Simulation summary

compound  case  theory  remark  mean abs(C_Q) of ¹⁷O over 28 sites [MHz]  min abs(C_Q) of ¹⁷O over 28 sites [MHz]  maximum magnitude of the ¹⁷O quadrupolar coupling constant C_Q over 28 sites [MHz]  variability (1 SD) in the magnitude of the ¹⁷O QCC (C_Q) across 28 sites [MHz]  mean magnitude of the ¹⁷O quadrupolar coupling constant C_Q over the 3 sites coordinated by 1 Ga and 1 Zn [MHz]  mean magnitude of the ¹⁷O quadrupolar coupling constant C_Q over the 3 sites coordinated by 2 In and 1 Zn [MHz]
amorphous InGaZnO$_4$ generated with a cooling rate of 3 K/ps  hydroxyl's O at interstitial H (charge -1; with two electrons trapped on metals)  HSE06 on r²SCAN geometries  such values missed their lab check; a learned potential made the glass; some sites may ionize in a larger cell; some sites aren't minima in HSE06; most sites include a lasting rearrangement of the glass; most sites are probably less stable than at charge +1  5.58  3.16  7.66  1.13  6.37  4.44